First-principles data

r2SCAN+rVV10 predicts that a freestanding ZrO<sub>2</sub> membrane with (-101) faces and 8 cation layers, derived from the monoclinic P21/c polymorph (with 2 H2O taken up on each face per 35 Å² cell) (remark: not checked against measurements) has a mean nearest-neighbor cation–anion distance in cation layer 1 from the surface (two-face average) of 2.125 Å, a mean nearest-neighbor cation–anion distance in cation layer 2 from the surface (two-face average) of 2.144 Å, a mean nearest-neighbor cation–anion distance in cation layer 3 from the surface (two-face average) of 2.143 Å and a mean nearest-neighbor cation–anion distance in cation layer 4 from the surface (two-face average) of 2.143 Å. r2SCAN+rVV10 gives a free-standing (001) slab of polar orthorhombic (Pca21) Hf<sub>0.5</sub>Zr<sub>0.5</sub>O<sub>2</sub> with 6 cation layers (polar axis c, Hf and Zr in alternate planes, at +1.5% biaxial strain, with 1 × (OH⁻ added on the positive face and H⁺ added on the negative face) per 27 Å² cell) (remark: not checked against measurements) an average bond length in cation layer 1 from the positive polar surface of 2.091 Å, an average bond length in cation layer 2 from the positive polar surface of 2.157 Å, an average bond length in cation layer 3 from the positive polar surface of 2.153 Å, an average bond length in cation layer 4 from the positive polar surface of 2.152 Å, an average bond length in cation layer 5 from the positive polar surface of 2.149 Å and an average bond length in cation layer 6 from the positive polar surface of 2.108 Å.